A C atom (bonded to 2 C and O) of intact adsorbed hexafluoroacetylacetone (enol) on bare (100)-oriented silicon surface with asymmetric dimers in a primitive (2×2) pattern (surface concentration Γ = 0.85 nm⁻²) was studied in r2SCAN ΔSCF on r2SCAN+rVV10 geometries (remark: not checked against measurements), where its initial-state part of the C 1s shift (relative to C bonded to O and 2 C in gaseous Hhfac, 1.23, 1.43 and 1.54 Å from its heavy neighbours) equals -0.73 eV.